Q: What does LDA give for rhombohedral GePb3C6 (R3m)?
A: The cell volume per atom is 13.6 Å³/atom.

Q: What does r2SCAN+rVV10 give for tetragonal magnesium cadmium zinc oxide (MgCdZn2O4) (P4mm)?
A: The cell volume per atom is 12.4 Å³/atom.

Task: estimate the LDA result for hexagonal lithium zinc antimonide (LiZnSb) (P63mc) (-1.2% strain applied along the [010] axis).
Answer: cell volume per atom 18.8 Å³/atom

Q: What does PET-MAD-S 1.6 (machine-learned potential) give for tetragonal hafnium tin oxide (HfSn3O8) (I-42m) (pressurized to 5 GPa)?
A: The cell volume per atom is 11.1 Å³/atom.